Calculated properties

When Cu2SnGeO6 (#25) is calculated with DFT-r2SCAN (remark: not the ground state; doubtful: it includes the strain energy of another functional's geometry), the formation energy is -1.23 eV per atom.
When MgIr2Sn2 intermetallic (#164) is calculated with vdW-DF-cx, the formation energy is -0.33 eV per atom.
We ran MS-B86bl on MgZr2Au intermetallic (#99) and found that its formation energy is -0.37 eV per atom.
We ran DFT-PBEsol on Mg5Pt3 intermetallic (#65) and found that its formation energy is -0.64 eV per atom.
We ran vdW-DF-cx on MgPbP2 (magnesium lead phosphide) (#122) and found that its formation energy is -0.07 eV per atom.
When BaHfP2O8 (#164) is calculated with DFT-HSE06, the formation energy is -3.00 eV per atom.
When Au2BrI (#101) is calculated with PBEsol+D3(BJ), the formation energy is -0.13 eV per atom.
We ran OFR2 on MgCdTe2 (magnesium cadmium telluride) (#31) and found that its formation energy is -0.70 eV per atom.
When CuAl2-type In2Cu (I4/mcm) is calculated with DFT-HSE06, the formation energy is -0.04 eV per atom.
We ran DFT-PBEsol on Cd5SSe3Te (#160) and found that its formation energy is -0.53 eV per atom.
We ran DFT (LDA) on SeO2 (P212121) (remark: doubtful: it includes the strain energy of another functional's geometry) and found that its formation energy is -0.92 eV per atom. In experiments on SeO2 (P42/mbc), the formation enthalpy is -230 kJ/mol (298 K).
We ran MS2 on Mg3STe2 (#44) (remark: doubtful: it includes the strain energy of another functional's geometry) and found that its formation energy is -1.13 eV per atom.
We ran DFT-r2SCAN on Mg2PdSi2 (magnesium palladium silicide) (#127) and found that its formation energy is -0.36 eV per atom.
When Ga2SSe2 (#109) is calculated with optB86b-vdW (remark: doubtful: it includes the strain energy of another functional's geometry), the formation energy is -0.59 eV per atom.
When Be5STe4 (#160) is calculated with DFT-r2SCAN, the formation energy is -0.55 eV per atom.
We ran DFT (LDA) on NbW3TiC5 (niobium tungsten titanium carbide) (#156) (remark: doubtful: it includes the strain energy of another functional's geometry) and found that its formation energy is -0.23 eV per atom.
When ZrAu5Sb (zirconium gold antimonide) (#123) is calculated with mBEEF, the formation energy is -0.31 eV per atom.
We ran DFT-r2SCAN on La3P2S (#164) and found that its formation energy is -2.09 eV per atom.
When CaSn2Sb (calcium tin antimonide) (#123) is calculated with DFT-HSE06, the formation energy is -0.36 eV per atom.
We ran DFT-PBEsol on LaYCu2 (P4/mmm) and found that its formation energy is -0.15 eV per atom.
When SnPbSeTe (#186) is calculated with DFT-HSE06 (remark: doubtful: it includes the strain energy of another functional's geometry), the formation energy is -0.28 eV per atom.
We ran SevenNet-l3i5 (machine-learned potential) on Rb4TeSeS4 (Cm) and found that its formation energy is -0.81 eV per atom.
When ZrTaW2Si2 (zirconium tantalum tungsten silicide) (#42) is calculated with OFR2, the formation energy is -0.35 eV per atom.
We ran PBEsol+SOC on Fr2CsRbPt2H4 (#38) (remark: doubtful: it includes the strain energy of another functional's geometry) and found that its formation energy is -0.23 eV per atom.
When CaAg2Sn intermetallic (#225) is calculated with PET-MAD-S 1.6 (machine-learned potential), the formation energy is -0.35 eV per atom.
When Mg3HgO4 (magnesium mercury oxide) (#187) is calculated with BEEF-vdW, the formation energy is -1.97 eV per atom.
We ran SCAN+rVV10 on CdGeSe2 (#123) and found that its formation energy is -0.38 eV per atom.
When Ba4Y3BiO10 (barium yttrium bismuth oxide) (#1) is calculated with optB86b-vdW (remark: doubtful: it includes the strain energy of another functional's geometry), the formation energy is -2.94 eV per atom.
When Cu3Ga2Al intermetallic (#123) is calculated with MACE-MPA-0 (machine-learned potential), the formation energy is -0.06 eV per atom.
When Cs2CaGeCl6 (#225) is calculated with PET-MAD-S 1.6 (machine-learned potential), the formation energy is -2.06 eV per atom.
We ran TPSS on WNi3Cu2 intermetallic (#123) (remark: doubtful: it includes the strain energy of another functional's geometry) and found that its formation energy is 0.04 eV per atom.
We ran AM05 on BaLi2HfSe3S (#8) (remark: doubtful: it includes the strain energy of another functional's geometry) and found that its formation energy is -1.45 eV per atom.